First-principles data

| formula | system | method | remark | nuclear quadrupole interaction constant C_Q(¹¹⁵In) [MHz] |
|---|---|---|---|---|
| amorphous ternary oxide containing indium and gallium in a mole ratio of 1 to 1 | In atom (bonded to 5 O; to 6 O without the defect; 2.45 Å from the defect) at an O vacancy (charge +2; the missing O was bonded to 2 In and 2 Ga; nearest metals Ga at 2.0 Å, Ga at 2.1 Å, In at 2.4 Å, In at 2.5 Å and Ga at 3.2 Å) | LAK on r²SCAN geometries | such values missed their lab check, which had only other elements; a learned potential made the glass | -252 |